Task: estimate the time-dependent r2SCAN result for CaAgSb in Pnma, orthorhombic.
Answer: TDDFT principal electron energy-loss peak position 13.6 eV

Task: estimate the time-dependent r2SCAN result for LaNi4Cu in P-6m2, hexagonal.
Answer: TDDFT principal electron energy-loss peak position 29.0 eV

Task: estimate the time-dependent LDA result for Sr3RuO6 in P2_1/c, monoclinic.
Answer: TDDFT principal electron energy-loss peak position 31.9 eV

Q: What does time-dependent r2SCAN give for CaRu2SiC in Cmcm, orthorhombic?
A: The TDDFT principal electron energy-loss peak position is 19.5 eV.

Q: What does time-dependent LDA give for AlSiP3 in Pnma, orthorhombic?
A: The TDDFT principal electron energy-loss peak position is 18.6 eV.

Q: What does time-dependent r2SCAN give for AlCr4S8 in F-43m, cubic?
A: The TDDFT principal electron energy-loss peak position is 21.7 eV.

Q: What does time-dependent r2SCAN give for BaVS3 in Cmc2_1, orthorhombic?
A: The TDDFT principal electron energy-loss peak position is 23.4 eV.

Q: What does time-dependent r2SCAN give for columbite MgNb2O6?
A: The TDDFT principal electron energy-loss peak position is 25.2 eV.

Q: What does time-dependent r2SCAN give for TmIrSn in P-62m, hexagonal?
A: The TDDFT principal electron energy-loss peak position is 17.2 eV.

Task: estimate the time-dependent r2SCAN result for columbite MnNb2O6.
Answer: TDDFT principal electron energy-loss peak position 25.0 eV

Q: What does time-dependent r2SCAN give for GeSi7 in P-43m, cubic?
A: The TDDFT principal electron energy-loss peak position is 16.9 eV.

Q: What does time-dependent r2SCAN give for CuMn2S4 in Fd-3m?
A: The TDDFT principal electron energy-loss peak position is 21.7 eV.